(11-20) trigonal GaBP2 surface (P3m1), 3.5 Å film
functional: optB88-vdW
electron affinity: 4.28 eV

TiO2 (Pnma), (001) surface, 4.5 Å film
functional: TPSS
electron affinity: 4.02 eV
experiment: TiO2 (phase not stated): electron affinity = 4.2 eV (approximate, solar cell photoanode)

monoclinic As2Te3 (C2/m), freestanding sheet, 3 layers
functional: HSE06@PBE
electron affinity: 4.10 eV

CuGaS2 (Pmn21), (100) surface, 7.5 Å film
functional: DFT (PBE)
electron affinity: 4.13 eV

(110) chalcopyrite ZnSiP2 surface (I-42d), 5.7 Å film
functional: DFT-LDA
electron affinity: 5.36 eV

(11-20) 2H-AlP surface, 3.9 Å film
functional: PBE+rVV10L
electron affinity: 3.78 eV

(100) tetragonal CsPbBr3 surface (I4/mcm), 4.0 Å film
functional: DFT (PBE)
electron affinity: 3.68 eV

In5GaTe6, freestanding sheet
functional: DFT (PBEsol)
electron affinity: 3.87 eV

(10-10) wurtzite InN surface, 6.1 Å film
functional: DFT (PBE)
electron affinity: 4.61 eV
experiment: InN (P63mc): electron affinity = 5.8 eV (approximate value)

trigonal ordered InSe0.5S0.5 (P3m1), freestanding sheet, 1 layer
functional: HSE06@PBE
remark: doubtful
electron affinity: 4.34 eV

(10-10) hexagonal Mg3SeTe2 surface (P63mc), 11.7 Å film
functional: DFT (PBE)
electron affinity: 3.53 eV

PbZnSe2 (R3m), sheet, 2 layers
functional: MS2
electron affinity: 4.63 eV

Cd2Hg3SeTe4 (Imm2), (100) surface, 9.1 Å film
functional: DFT (PBEsol)
electron affinity: 4.25 eV

fluorite CdF2 (Fm-3m), (111) surface, 12.7 Å film
functional: DFT (PBEsol)
electron affinity: 5.38 eV
experiment: CdF2 (fluorite, Fm-3m): electron affinity = 4 eV (single crystal, photoemission yield)

(11-20) trigonal MgZn3S2Se2 surface (P3m1), 6.0 Å film
functional: PBEsol+D3
electron affinity: 3.20 eV

(110) cubic CaMgGe surface (F-43m), 14.4 Å film
functional: r2SCAN meta-GGA
electron affinity: 2.80 eV